{"compound": "bixbyite In2O3", "space_group": "Ia-3", "system": "Ga on In's site next to N on O's site, charge 0, spin 1/2, on the In site with 6 O at a mean 2.19 Å, about C1 symmetry, nucleus: N with 1 Ga at 2.00 Å and 3 In at 2.18 to 2.49 Å, part of the defect and with the most spin", "method": "HSE06", "¹⁴N isotropic hyperfine coupling constant [MHz]": 24.9, "¹⁴N dipolar HFCC A_dip (A∥ = A_iso + 2A_dip) [MHz]": 37.0, "quadrupolar coupling constant CQ for nitrogen-14 [MHz]": 4.96, "electric field gradient asymmetry parameter": 0.23, "net spin within the atom's Voronoi cell [electrons]": 0.839, "s-projected spin magnetization within the atom's PAW sphere [electrons]": 0.019}
{"compound": "[InBr₂(H₂O)₄]+ (solvent: water)", "system": "singlet with an octahedral ligand arrangement", "method": "ωB97M-V/SMD//B3LYP-D4 with 12 explicit outer waters", "sum of IAO charges on the outer-shell water molecules [e]": 0.57}
{"compound": "IrSi", "space_group": "Pnma", "system": "point defect Pᵢ, lowest-energy site, P kicks out Si and occupies its site, P coordinated by 6 Ir and 2 Si, host Si displaced off-lattice, P referenced to PH₃ with H₂ as by-product", "method": "r2SCAN", "remark": "not checked against measurements; the lowest interstitial has a host atom off its site, which may take a high barrier to reach; in the undisturbed crystal it would dissolve less, bind to vacancies more strongly and perhaps move faster", "energy of solution ΔE_sol (ZPE not included) [eV]": 1.99, "E_sol (with ZPE) [eV]": 1.82}
{"compound": "rutile TiO₂ with 1 Ti replaced by P and 1 O by N in a supercell of 16 formula units", "system": "most stable arrangement identified, unstressed, Cm (No. 8), ideal rutile frame with a ≤ b, mechanically clamped monodomain at 0 K", "method": "LDA", "remark": "the same calculation in r2SCAN+rVV10 missed its lab check; the rutile cell is partly reconstructed; the rutile cell can't hold a distortion that may lower it; the cell is polar, so this may be a frozen ferroelectric's response; undoped rutile TiO2 comes out much too soft", "large-signal εr (E ∥ c, ±1 MV/cm)": 131, "induced polarization along c at 1 MV/cm [μC cm⁻²]": 11.50, "dielectric energy density at an applied field of 1 MV/cm in the c direction [J/cm³]": 5.62}